Computed values

Pb2Cd3SnS6 (lead cadmium tin sulfide) (P3m1), at the lattice parameters of Pb2Cd3SnSe6; M11 (remark: doubtful: a control may not isolate what it is meant to, or may not be quite as described); theoretical lowest direct bandgap 5.482 eV; median ħω of optical transitions 8.499 eV
LaAuS2 (lanthanum gold sulfide) (Pnnm); HSE06; theoretical lowest direct bandgap 2.480 eV